Calculated properties

formula; symmetry; functional; volumetric mass density [g cm⁻³]
GaCrAsO6; P4_2nm; r2SCAN+U; 5.71
Nb3O8; Pmma; DFT-r2SCAN; 4.55
HgZnO2; R-3m; DFT-r2SCAN; 9.20
Ba3Pt4Al4; Cmcm; DFT-r2SCAN; 8.21